First-principles data

crystal & space group & case & functional & remark & result & lab value \\
\hline
LuIn3O6 & I212121 & - & HSE & - & calculated least direct gap 3.13 eV; calculated band gap with spin-orbit coupling 3.13 eV & - \\
Ca$_4$Ir$_7$As$_6$ & Im$\bar{3}$m & $\mathrm{He_{i}}$ defect & r²SCAN & in a cell of 17 atoms & binding energy of one added He atom -2.22 eV; volume that one added He atom takes up 8.9 Å³ & - \\
Mg$_4$InGa$_7$Te$_{16}$ & P$\bar{4}$ & - & r²SCAN & - & bulk modulus 29 GPa & - \\
Be$_2$GeSiN$_4$ & Pc & - & r²SCAN & - & density 4.14 g/cm³; energy above competing phases 3 meV/atom; cohesive energy 5.49 eV/atom & - \\
cubic lanthana & Ia$\bar{3}$ & - & r2SCAN, quasi-harmonic to first order & - & mean linear thermal expansion at 300 K by r2SCAN 7.5 10⁻⁶/K; mean linear thermal expansion from 300 to 1000 K by r2SCAN 8.3 10⁻⁶/K; mean Grüneisen parameter at 300 K by r2SCAN 1.35; thermal pressure coefficient at 300 K by r2SCAN 2.62 MPa/K & La2O3 (P-3m1): linear thermal expansion coefficient = 11.9 10⁻⁶/K (298 to 1053 K) \\
Sr2CeO4 & Pbam & - & r²SCAN & - & net magnetic moment 0.0 μB/atom & - \\
LiBa4NiW2O12 & C2/m & - & r2SCAN+U & - & bulk modulus 113 GPa & - \\
chalcostibite copper antimony disulfide & - & scheme: MBD-FI, parts: layers & HSE06+MBD-FI (on r2SCAN+D4's structures) & - & exfoliation energy in HSE06+MBD-FI 48.7 meV/Å² & - \\
Rb$_2$Pt$_2$In & Immm & - & r2SCAN+rVV10 & - & calculated band gap 0.0 eV & - \\
copper(I) perrhenate & P2/c & - & r²SCAN & - & volume 11 Å³/atom & - \\
NiFe2(PO4)2 & P21/c & - & r2SCAN+U & the magnetic order is undecided & largest atomic moment 3.45 μB; magnetisation 0.16 T; lead of parallel spins over the best other order -10 meV per magnetic atom & - \\
V$_3$AuC$_2$ & P2/m & - & r²SCAN & - & density 9.12 g/cm³; energy above competing phases 41 meV/atom; cohesive energy 5.94 eV/atom; states at Fermi level 0.62 per eV per atom & - \\
Zr7W2Ge2C8 & P63/mmc & - & LDA & - & bulk modulus 231 GPa & - \\
Sn$_4$O$_7$(NO$_3$)$_2$ & P2$_1$ & (100) surface plane & r2SCAN+rVV10 & - & semilocal ionisation energy 8.25 eV; semilocal electron affinity 6.51 eV & - \\
Rb$_2$NaCa$_4$CuI$_{12}$ & C2/m & - & r²SCAN & - & net magnetic moment 0.0 μB/atom & - \\
Fe$_5$Ga & Cmmm & - & r²SCAN & - & shear modulus 60 GPa; Young's modulus 160 GPa & - \\